Within HSE06 with independent particles, at 1550 nm, Hf₂ZrSe₆ (space group P-3m1, no. 164) (wavelength: 1550) is found to have a refractive index at 1550 nm, if that lies below the direct gap, on HSE06's bands of 3.05 and a birefringence at 1550 nm, if that lies below the direct gap, on HSE06's bands of 0.506.